amorphous InGaZnO4 (cooled at 270 K/ps), O atom (bonded to 2 In and 1 Ga; 3.27 Å from the defect) at interstitial H (charge +1; as a hydroxyl; nearest metals Zn at 2.4 Å, Zn at 2.6 Å, In at 2.7 Å, Ga at 3.0 Å and In at 3.0 Å)
functional: r²SCAN
remark: such values missed their lab check; a learned potential made the glass; includes a lasting rearrangement of the glass
NQCC C_Q for ¹⁷O: 4.51 MHz
asymmetry parameter of the nuclear quadrupole interaction: 0.29